Calculated properties

BaMg$_2$GeSi (space group I4mm); DFT (r2SCAN); field gradient Vzz (Si) 4.31 ×10²¹ V/m²; field gradient's asymmetry (Si) 0.00